tetragonal MgSiAs2 (magnesium silicon arsenide) [P-42c, tetragonal], (116) surface
functional: r2SCAN
surface energy σ: 0.74 J m-2